Simulation summary

When WNb₅Ta₄ (Amm2, no. 38) is calculated with r2SCAN, the density is 12.82 g/cm³, the mean distance to the nearest neighbour is 2.830 Å, the lattice constant a is 4.650 Å, the lattice constant b is 4.650 Å, the lattice constant c is 16.45 Å and the mean distance from W to its 8 nearest neighbours is 2.824 Å. When AuTlThSeS₂ (Cmcm, no. 63) is calculated with PBEsol, the density is 8.371 g/cm³, the mean distance to the nearest neighbour is 2.678 Å, the lattice constant a is 4.121 Å, the lattice constant b is 13.94 Å, the lattice constant c is 10.73 Å and the mean distance from Se to its 3 nearest neighbours is 2.768 Å. We ran r2SCAN on B₂Al₈P₂SbAs₇ (Pm, no. 6) and found that its density is 3.699 g/cm³, its mean distance to the nearest neighbour is 2.345 Å, its lattice constant a is 6.774 Å, its lattice constant b is 3.901 Å, its lattice constant c is 16.22 Å and its β of the conventional cell is 97.99 °. When Li4Ta7Nb5O32 (P1) is calculated with r2SCAN, the density is 6.862 g/cm³, the mean distance to the nearest neighbour is 1.904 Å, the lattice constant a is 5.037 Å, the lattice constant b is 7.474 Å, the lattice constant c is 14.89 Å and the mean distance from Nb to its 5 nearest neighbours is 1.959 Å. We ran HSE06 on MgCd3S4 (P-43m) and found that its density is 4.107 g/cm³, its mean distance to the nearest neighbour is 2.492 Å, its lattice constant a is 5.829 Å, its mean distance from Cd to its 4 nearest neighbours is 2.546 Å and its mean distance from Mg to its 4 nearest neighbours is 2.460 Å. We ran r2SCAN on Co₂Cu₉Sb (P3̄m1, no. 164) (remark: not the ground state) and found that its density is 8.982 g/cm³, its mean distance to the nearest neighbour is 2.543 Å, its lattice constant a is 5.230 Å, its lattice constant c is 6.335 Å, its mean distance from Sb to its 12 nearest neighbours is 2.646 Å and its mean distance from Co to its 12 nearest neighbours is 2.586 Å. We ran r2SCAN on ScHfZrTi5 (Amm2) and found that its density is 5.915 g/cm³, its mean distance to the nearest neighbour is 2.945 Å, its lattice constant a is 4.773 Å, its lattice constant b is 6.144 Å, its lattice constant c is 10.61 Å and its mean distance from Zr to its 12 nearest neighbours is 3.036 Å. When Ni₄Pt₂Pd₂Si₃Ge (Pm, no. 6) is calculated with r2SCAN, the density is 10.71 g/cm³, the mean distance to the nearest neighbour is 2.332 Å, the lattice constant a is 6.085 Å, the lattice constant b is 3.571 Å, the lattice constant c is 7.100 Å and the β of the conventional cell is 90.08 °. When HgCu₂SiTe₂S₂ (Fmm2, no. 42) is calculated with HSE06, the density is 5.869 g/cm³, the mean distance to the nearest neighbour is 2.360 Å, the lattice constant a is 8.267 Å, the lattice constant b is 8.374 Å, the lattice constant c is 11.04 Å and the mean distance from Te to its 4 nearest neighbours is 2.608 Å. We ran r2SCAN on Ni₂CoCrS₄ (P4̄2m, no. 111) (remark: doubtful) and found that its density is 4.251 g/cm³, its mean distance to the nearest neighbour is 2.187 Å, its mean distance from Ni to its 4 nearest neighbours is 2.217 Å and its mean distance from Co to its 4 nearest neighbours is 2.226 Å. We ran HSE06 on AgCuMgI₄ (I4̄, no. 82) and found that its density is 4.594 g/cm³, its mean distance to the nearest neighbour is 2.693 Å, its lattice constant a is 6.418 Å, its lattice constant c is 12.35 Å, its mean distance from Cu to its 4 nearest neighbours is 2.649 Å and its mean distance from Ag to its 4 nearest neighbours is 2.863 Å. We ran r2SCAN on HfZr3Pt4Pd8 (I4/mmm) and found that its density is 13.48 g/cm³, its mean distance to the nearest neighbour is 2.809 Å, its lattice constant a is 7.959 Å, its lattice constant c is 8.102 Å, its mean distance from Hf to its 12 nearest neighbours is 2.825 Å and its mean distance from Zr to its 12 nearest neighbours is 2.833 Å.